Task: estimate the r2SCAN+rVV10 result for Sn2BiF (P4/nmm, tetragonal).
Answer: net magnetization 0.00 Bohr magnetons per atom

Task: estimate the r2SCAN meta-GGA result for LBO (LiB3O5).
Answer: net magnetization 0.00 Bohr magnetons per atom

Q: What does r2SCAN+rVV10 give for BiSc3O6 (P2_1/c, monoclinic)?
A: The net magnetization is 0.00 Bohr magnetons per atom.

Q: What does r2SCAN meta-GGA give for Zr2Sb2O7 (P4_2/ncm, tetragonal)?
A: The net magnetization is 0.00 Bohr magnetons per atom.

Q: What does r2SCAN meta-GGA give for Mn2Pd4As (P-4m2)?
A: The net magnetization is 0.00 Bohr magnetons per atom.

Q: What does r2SCAN+U+rVV10 give for YFeAsO6 (P4_2/mmc, tetragonal)?
A: The net magnetization is 0.00 Bohr magnetons per atom.

Q: What does r2SCAN meta-GGA give for Ba2Ru2ZnSb4 (P-42_1m, tetragonal)?
A: The net magnetization is 0.00 Bohr magnetons per atom.

Q: What does r2SCAN+rVV10 give for CrPoI (F-43m)?
A: The net magnetization is 0.00 Bohr magnetons per atom.

Task: estimate the r2SCAN+rVV10 result for Au2RuO5 (P21/c).
Answer: net magnetization 0.00 Bohr magnetons per atom

Q: What does r2SCAN meta-GGA give for LaIrSi (P2_13, cubic)?
A: The net magnetization is 0.00 Bohr magnetons per atom.

Q: What does r2SCAN meta-GGA give for LiScCoSb (F-43m, cubic)?
A: The net magnetization is 0.00 Bohr magnetons per atom.

Task: estimate the r2SCAN+U result for MgCo2O3 (Cmc2_1, orthorhombic).
Answer: net magnetization 0.00 Bohr magnetons per atom

Task: estimate the vdW-DF-cx result for ordered TlSbSe0.5S1.5 (P-1, triclinic).
Answer: net magnetization 0.00 Bohr magnetons per atom

Q: What does r2SCAN meta-GGA give for K3RuO3 (P4_2/mnm, tetragonal)?
A: The net magnetization is 0.00 Bohr magnetons per atom.

Task: estimate the r2SCAN meta-GGA result for HfTi7MnB18 (C2, monoclinic).
Answer: net magnetization 0.13 Bohr magnetons per atom

Task: estimate the r2SCAN meta-GGA result for BaAl2O3(TeO3) (P1, triclinic).
Answer: net magnetization 0.00 Bohr magnetons per atom